| formula | space group | case | method | remark | result | expt. |
|---|---|---|---|---|---|---|
| Ti4Mn4Al | R-3 | double counting: fixed, bands: pbesol, kelvin: 600 | PBEsol+DMFT at 600 K with a fixed double counting, paramagnetic | - | calculated paramagnetic-phase band gap from dynamical mean-field theory 0.0 eV; DMFT mass renormalization 1.88; linear specific-heat coefficient γ (DMFT, per f.u.) 79.8 mJ/(mol K²); largest long-time local moment (z component, paramagnetic DMFT) 1.33 μ_B; highest DMFT-calculated instantaneous local moment along the quantization axis 2.35 μ_B | - |
| V3O4F | Cc | - | r2SCAN+U | - | density ρ 4.58 g/cc | - |
| Cs<sub>12</sub>TiPb<sub>5</sub>Sn<sub>3</sub>S<sub>4</sub>(11-1) surface | P1 | - | r2SCAN+rVV10 | perhaps lowered by a distortion | surface energy 0.20 J m-2 | - |
| Ru2VO4F2 | Pmn21 | - | r2SCAN+U | - | ΔH<sub>f</sub> -1.87 eV atom⁻¹ | - |
| Sr2AlS3 | Pc | - | DFT (r2SCAN) | - | ΔH<sub>f</sub> -1.96 eV atom⁻¹ | - |
| GaTa3N6 | P-1 | - | DFT (r2SCAN) | - | cell volume per atom 14.1 Å^3/atom | - |
| Ba6Si | P-3m1 | - | DFT (r2SCAN) | - | density ρ 3.30 g/cc; cohesive energy 2.49 eV atom⁻¹ | - |
| MgGeO3 | R-3c | - | DFT (r2SCAN) | - | density ρ 4.42 g/cc; decomposition energy (negative if stable) 211 meV atom⁻¹; cohesive energy 4.96 eV atom⁻¹ | MgGeO3 (ilmenite, R-3): density 4.97 g/cm³ |